Calculated properties

When In4RbBr5 (P4/mmm) is calculated with r2SCAN+rVV10, the hole mass in the heaviest direction is 3.55 mₑ, the holes' distance to the next band at their edge is 0.63 eV, the electrons' least distance to the next band, among the states near their edge is 0.96 eV and the holes' least distance to the next band, among the states near their edge is 0.43 eV. When ScIrGe (Pnma) is calculated with r2SCAN, the spin polarisation of the current, negative for the minority spin is 0.0 %, the lowest plasma frequency of any direction is 1.45 eV, the highest plasma frequency of any direction is 2.06 eV, the resistivity times mean free path is 46.5 10⁻¹⁶ Ω m², the resistivity times mean free path, along the best axis is 40.1 10⁻¹⁶ Ω m² and the resistivity times mean free path, along the worst axis is 62.8 10⁻¹⁶ Ω m².